Computed values

Q: What does HSE06 at r2SCAN's lattice give for S on Si's site next to Te on Si's site in diamond cubic Si (space group Fd-3m) (charge 0, C3v symmetry)?
A: The ⟨d(S–Si)⟩ (defect S, 3 neighbors, 64-site cell, 1 k-point) is 2.312 angstrom.